Calculated properties

Compound & Symmetry & Case & Theory & Remark & Result & experiment \\
\hline
tetragonal PbTiO3 & - & on the r2SCAN structure & G₀W₀@r²SCAN, plus r²SCAN's shift by spin-orbit coupling & - & theoretical bandgap energy 3.33 eV & - \\
BaCoP & P4/nmm & - & r²SCAN + spin-orbit coupling & - & magnetocrystalline anisotropy constant -0.14 MJ/m³; magnetocrystalline energy -0.062 meV per magnetic atom & - \\
2D heterostructure MoSe2/GeBi2Te4 & - & - & r²SCAN+rVV10 with HSE06 band edges & - & conduction band offset of MoSe2 with respect to GeBi2Te4 0.965 eV & - \\
Ca2OTe & P4/nmm & - & r2SCAN & - & effective mass of the hole polaron 1.9 mₑ & - \\
C15 MgCu2 & - & - & PBE & - & incompressibility 93 GPa & bulk modulus = 88 GPa \\
α-quartz SiO2 & P3221 & Al atom occupying a Si lattice site next to a C atom occupying an O lattice site & PBE0 & Al_Si–C_O(+3) may not be converged & pairing energy for (Al_Si-C_O) (q = +3) formed from Al_Si (q = +1) + C_O (q = +2) (> 0 is attractive) 5.60 eV & - \\
Zr3GeO8 & I-42m & Ge-on-Zr antisite, site 4d at 0 0.5 0.25, in the growth that favours it most & r²SCAN with HSE06 band edges & further charges may be stable & defect formation energy with EF halfway between the VBM and CBM 0.63 eV & - \\
Pt3Ge2 & Pnma & - & r2SCAN & - & width of the energy range where the principal components of Re ε differ in sign 0.00 eV & - \\
Gd6IrO12 & R-3 & - & r2SCAN & - & magnitude of e²qQ/h at the Ir site 163 MHz; highest Ir NQR frequency 81.3 MHz & - \\
Sr8NiRh2 & P-1 & - & r2SCAN & - & electric field gradient Vzz at Ni -2.07 ×10²¹ V/m²; asymmetry parameter of the electric field gradient at Ni 0.91; magnitude of e²qQ/h at the Ni site 8.12 MHz; highest Ni NQR frequency 4.58 MHz; electric field gradient Vzz at Rh -3.45 ×10²¹ V/m²; asymmetry parameter of the electric field gradient at Rh 0.43 & - \\
Ir4InSb12 & Im-3 & 193Ir Mössbauer spectrum & r2SCAN & - & iridium quadrupole splitting Δ -0.32 mm/s; electric field gradient Vzz at Ir -2.08 ×10²¹ V/m²; asymmetry parameter of the electric field gradient at Ir 0.00 & - \\
Sr2Ir3AuSb4 & P-4m2 & - & r2SCAN & - & electric field gradient Vzz at Au 2.13 ×10²¹ V/m²; asymmetry parameter of the electric field gradient at Au 0.00 & - \\
cubic KY3F10 & - & O atom occupying a F lattice site, site 32f at 0.39 0.39 0.39, in the growth that favours it most & r²SCAN with HSE06 band edges & - & E_form at the VBM (q = +1) 0.43 eV & - \\
Ag(111) on LiAlO2(100) & - & - & r²SCAN+rVV10 with HSE06 band edges & - & n-SBH 3.16 eV & - \\
tetragonal perovskite SrTaO2N & - & - & HSE06 + spin-orbit coupling & - & undoped electrical conductivity over relaxation time along the a axis at 900 K 3.1e-05 ×10¹⁸ per Ω m s; conductivity-to-relaxation-time ratio (undoped, c direction, 900 K) 0.00017 ×10¹⁸ per Ω m s & - \\
Ca3FeN3 & Cmcm & - & r²SCAN + spin-orbit coupling & - & magnetocrystalline anisotropy constant 0.089 MJ/m³; magnetocrystalline energy 0.059 meV per magnetic atom & - \\
Y4RhBi & P21/m & - & r2SCAN & - & electric field gradient Vzz at Rh 15.7 ×10²¹ V/m²; asymmetry parameter of the electric field gradient at Rh 0.98; electric field gradient Vzz at Bi -18.6 ×10²¹ V/m²; asymmetry parameter of the electric field gradient at Bi 0.21; magnitude of e²qQ/h at the Bi site 190 MHz; highest Bi NQR frequency 31.5 MHz & - \\
MnSbTe & P21/c & - & r2SCAN & - & θCW 344 K & - \\
Nb2AuC & R-3m & 197Au Mössbauer spectrum & r2SCAN & - & gold quadrupole splitting Δ -3.18 mm/s; electric field gradient Vzz at Au -30.0 ×10²¹ V/m²; asymmetry parameter of the electric field gradient at Au 0.00 & - \\
MgSiO3 & Pbca & Si on Mg's site, site 8c at 0.14 0.12 0.15, in the growth that favours it most & r²SCAN with HSE06 band edges & further charges may be stable & E_form at the VBM (q = +1) -0.68 eV & - \\
Sc2GeO5 & C2/c & - & r2SCAN & - & m*_pol (electron) 2.4 mₑ & - \\
Pb4TiO6 & Cc & mobile holes (h⁺) & HSE06 + spin-orbit coupling & - & maximum S²σ/τ at 600 K 18 ×10¹⁰ W/(m K² s); maximum S²σ/τ at 900 K 21 ×10¹⁰ W/(m K² s) & - \\
Ti3CrPt12 & P4/mmm & - & r²SCAN + spin-orbit coupling & - & magnetocrystalline anisotropy constant -0.53 MJ/m³; magnetocrystalline energy -0.80 meV per magnetic atom & - \\
Sr2CoFeO6 & I4/mmm & - & r2SCAN & - & Curie temperature (Tc) 436 K & - \\
WMo3S8 & P-6m2 & holes & r²SCAN + spin-orbit coupling & The undoped crystal's own electrons and holes change the coefficient by 10 μV/K or more up to 10¹⁸ per cm³ at 900 K, and the second set's often at heavier doping and lower temperature too. Those values hang on the gap, and on giving electrons and holes the same relaxation time. r2SCAN usually makes a gap too narrow & maximum S²σ/τ at 300 K 3.3 ×10¹⁰ W/(m K² s); maximum S²σ/τ at 600 K 10 ×10¹⁰ W/(m K² s); maximum S²σ/τ at 900 K 19 ×10¹⁰ W/(m K² s) & - \\
Ca4IrAg & C2/c & - & r2SCAN & - & electric field gradient Vzz at Ir -30.4 ×10²¹ V/m²; asymmetry parameter of the electric field gradient at Ir 0.10; magnitude of e²qQ/h at the Ir site 600 MHz; highest Ir NQR frequency 301 MHz & - \\
Y2Ni3IrSi4 & P-4m2 & 193Ir Mössbauer spectrum & r2SCAN & - & iridium quadrupole splitting Δ -1.75 mm/s; electric field gradient Vzz at Ir -11.3 ×10²¹ V/m²; asymmetry parameter of the electric field gradient at Ir 0.00 & - \\
LaAu2 & P6/mmm & - & r2SCAN & - & magnitude of e²qQ/h at the Au site 471 MHz; highest Au NQR frequency 235 MHz & - \\
NiAu2Zn2 & C2/m & 197Au Mössbauer spectrum & r2SCAN & - & gold quadrupole splitting Δ -0.67 mm/s; electric field gradient Vzz at Au -6.32 ×10²¹ V/m²; asymmetry parameter of the electric field gradient at Au 0.18 & - \\
Bi3AsS6 & P21/m & mobile holes (h⁺) & HSE06 + spin-orbit coupling & - & absolute Seebeck coefficient S(T = 900 K) at doping level N = 1e+18 cm⁻³ 39 μV K⁻¹ & - \\
ThMgIr2H6 & R-3m & 193Ir Mössbauer spectrum & r2SCAN & - & iridium quadrupole splitting Δ -0.70 mm/s; electric field gradient Vzz at Ir -4.56 ×10²¹ V/m²; asymmetry parameter of the electric field gradient at Ir 0.00 & - \\
BaAl(BO3)F2 & P-62c & missing Ba atom, in the growth that favours it most & r²SCAN with HSE06 band edges & - & E_form at the VBM (q = +2) 5.17 eV & - \\